Computed values

According to BEEF-vdW against the same mixture relaxed again, B2IrV2 (No. 58) (compare: mixture) has an E(compound) − E(competing-phase mixture) in BEEF-vdW of 51 meV atom⁻¹.